compound & space group & system & method & result & expt. \\
\hline
delta-elemental chromium(100) & - & terminated by 3 Cr, with Cr beneath and, on the other side, Cr-terminated, with 3 Cr beneath & r2SCAN & average surface energy 3.67 J m⁻²; mean surface stress (fxx + fyy)/2 (tension positive) 3.3 N/m & Cr (bcc, Im-3m): mean surface energy 2.2 J/m² \\
Hg2CdS3 & Cc & (13-3) surface, ending in Hg2CdS3 over Hg2CdS3 & r2SCAN+rVV10 & average surface energy 0.44 J m⁻²; mean surface stress (fxx + fyy)/2 (tension positive) 0.2 N/m & - \\
MgGaMoO4 & Imma & (001) surface, ending in Mg2O4 over Ga and, on the other side, ending in Ga over Mo2O4 & r2SCAN+U & average surface energy 1.75 J m⁻²; occupied surface-state energy relative to the VBM 0.46 eV; bulk CBM minus lowest unoccupied surface-state energy 0.66 eV; mean surface stress (fxx + fyy)/2 (tension positive) 0.0 N/m & - \\
Pd25Ge9(10-11) & P-3 & terminated by 2 Pd (out of 3 Pd), with Pd beneath and, on the other side, terminated by Pd (out of 3 Pd), with Pd beneath & r2SCAN & average surface energy 1.46 J m⁻²; mean surface stress (fxx + fyy)/2 (tension positive) 1.8 N/m & - \\